Computed values

Q: What does r2SCAN meta-GGA give for Mg3ZnGa12 (#123)?
A: The absorptive part of the interband relative permittivity at 0.5 eV is 145, the absorptive part of the interband relative permittivity at 0.75 eV is 175, the absorptive part of the interband relative permittivity at 1 eV is 138, the absorptive part of the interband relative permittivity at 1.25 eV is 69, the absorptive part of the interband relative permittivity at 1.5 eV is 38 and the absorptive part of the interband relative permittivity at 2 eV is 19.

Task: estimate the r²SCAN+rVV10 result for PdSe6Cl2 (#14).
Answer: energy separation ΔE to the next valence band 0.00 eV

Q: What does r²SCAN+rVV10 shifted to the HSE06 gap give for C5H4N2O4Zn (P21/c)?
A: The long-wavelength refractive index is 1.70, the high-frequency dielectric constant ε∞ is 2.90, the refractive index at a wavelength of 589 nm is 1.73, the long-wavelength Δn is 0.187, the birefringence (λ = 589 nm) is 0.201 and the Vd is 39.

Q: What does r2SCAN meta-GGA give for Ca2AlSn (#11)?
A: The real permittivity ε′ at 633 nm is 3.7 and the ε2 at 633 nm is 17.

Q: What does r2SCAN meta-GGA give for Sr3MgTa2O9 (strontium magnesium tantalate) (#164)?
A: The dE_g/dP is 6.0 meV/GPa, the theoretical bandgap volume deformation potential αV is -0.93 eV, the theoretical dE_g^dir/d ln V is -1.40 eV and the B is 155 GPa.

Q: What does r2SCAN meta-GGA give for LaYB12 (P4/mmm)?
A: The absorptive part of the interband relative permittivity at 0.5 eV is 4.1, the absorptive part of the interband relative permittivity at 0.75 eV is 1.3, the absorptive part of the interband relative permittivity at 1 eV is 0.68, the absorptive part of the interband relative permittivity at 1.25 eV is 0.47, the absorptive part of the interband relative permittivity at 1.5 eV is 0.37 and the absorptive part of the interband relative permittivity at 2 eV is 0.92.

Q: What does r²SCAN+rVV10 give for C9H6Cu3O9 (#11)?
A: The electron DOS effective mass is 6.0 m_e, the Nc at room temperature is 3.7e+20 cm⁻³, the spacing of the two lowest conduction bands in the spin channel of the CBM is 0.00 eV, the E_CBM(opposite spin) − E_CBM is 0.99 eV, the hole effective mass mp* is 5.5 m_e and the density-of-states mass md* for holes is 3.5 m_e.

Task: estimate the r2SCAN meta-GGA result for BaLaMgSbO6 (#216).
Answer: antimony 5s occupation number per atom 0.6, VBM-referenced center of mass of the occupied Sb 5s partial DOS -7.50 eV, antimony 5p occupation number per atom 1.0, VBM-referenced center of mass of the occupied Sb 5p partial DOS -4.32 eV, oxygen 2p occupation number per atom 5.2 and VBM-referenced center of mass of the occupied O 2p partial DOS -1.87 eV

Q: What does r2SCAN meta-GGA give for WNi3Zn2 (#123)?
A: The shear modulus is 92.5 GPa, the Young modulus is 240 GPa, the Poisson's coefficient ν is 0.30, the mass density is 11.3 g/cc, the B is 198 GPa and the elastic anisotropy index Aᵁ is 0.99.

Task: estimate the r2SCAN meta-GGA result for Na2BaSi4 (#46).
Answer: electron effective mass along the a axis 0.62 m_e, effective mass of electrons along the crystallographic c axis 0.78 m_e and electron effective mass along b 1.9 m_e

Task: estimate the r2SCAN meta-GGA result for AgS (#63).
Answer: 400–700 nm absorption cross section per volume of a sphere in water in the small-particle limit 8.9 μm²/μm³ and 700–1350 nm absorption cross section per volume of a sphere in water in the small-particle limit 22 μm²/μm³

Q: What does r²SCAN+U give for FeCrV4O12 (C2)?
A: The elastic constant C46 is -7.4 GPa.